Simulation summary

We ran r2SCAN on a (0 1 0)-oriented surface of orthorhombic titanium nickel carbide (Ti₃NiC) (space group Cmcm, no. 63) (spin-unpolarized) and found that its WF is 3.91 eV. When the (10-10) surface of BaMg2 (space group P63/mmc) is calculated with r²SCAN+rVV10, the WF is 2.42 eV. When a (1 1 0)-oriented surface of tetragonal niobium copper silicide (NbCuSi) (space group P4/nmm, no. 129) is calculated with r2SCAN, the WF is 4.48 eV. When tetragonal intermetallic Hf₂CdBi₂(0 0 1) (space group I4/mmm, no. 139) is calculated with r2SCAN, the WF is 4.13 eV. When a (1 1 1)-oriented surface of cubic tricopper arsenide (Cu₃As) (space group Pm-3m, no. 221) is calculated with r2SCAN, the WF is 4.68 eV. When tetragonal intermetallic TmPd₆Bi(1 1 3) (space group P4/mmm, no. 123) is calculated with r2SCAN, the WF is 4.27 eV. We ran r2SCAN on hexagonal intermetallic Ti₂Ga(21-30) (space group P6₃/mmc, no. 194) and found that its WF is 4.07 eV. When a (1 0 -1)-oriented surface of monoclinic zirconium niobium carbide (Zr₅NbC₆) (space group C2/m, no. 12) is calculated with r2SCAN, the WF is 3.71 eV. When the (321) surface of W5Si3 (space group I4/mcm) is calculated with LDA, the WF is 4.71 eV. We ran r2SCAN on tetragonal intermetallic Mg₈Sn(2 1 1) (space group I4/mmm, no. 139) and found that its WF is 3.68 eV. When cubic intermetallic VRh₂Be(3 1 1) (space group Fm-3m, no. 225) is calculated with r2SCAN, the WF is 4.14 eV. We ran PBEsol on a (0 2 1)-oriented surface of orthorhombic yttrium silicide (Y₂Si) (space group Cmcm, no. 63) and found that its WF is 2.87 eV. When the (001) surface of Hf5Se (space group C2/m) is calculated with r2SCAN, the WF is 3.84 eV. We ran r2SCAN on the (10-10) surface of Ir2Ge3 (space group P63/mmc) and found that its WF is 4.74 eV. When cubic intermetallic NiCu₃(2 2 1) (space group Pm-3m, no. 221) (spin-unpolarized) is calculated with r2SCAN, the WF is 4.64 eV. When the (20-1) surface of Mg2RhSi2 (space group C2/m) is calculated with r2SCAN, the WF is 3.44 eV.